compound; space group; theory; energy of formation [eV per atom]
Fe2Ge; Pbcm; r²SCAN+rVV10; 0.02
ordered In0.5Al0.5Bi; P4/nmm; r²SCAN+rVV10; 0.12
BaMgVF6; P-31m; r²SCAN+U; -3.67
YInW2N6; P21/m; r²SCAN; -0.73
HfWO4; P21/c; r²SCAN; -2.91
TiGe2N4; P-3m1; r²SCAN; -0.62
Mn3Fe8O16; Ama2; r²SCAN+U; -1.75
Ag3VO4; I-42m; r²SCAN; -1.20